Simulation summary

Ta(CH$_{3}$)(NH$_{3}$)Cl$_{2}$* on the N-terminated ε-TaN(10$\bar{1}$1) surface by rev-vdW-DF2 (remark: some starts fell apart, so it may be short-lived) -> shortest bond from adsorbate Ta to surface N 2.00 Å, shortest bond from adsorbate Ta to surface Ta 2.90 Å, shortest bond from adsorbate C to surface Ta 2.29 Å, shortest bond from adsorbate Cl to surface Ta 2.63 Å, Ta-C bond length within the adsorbate 2.38 Å, longest Ta-Cl bond length within the adsorbate 2.66 Å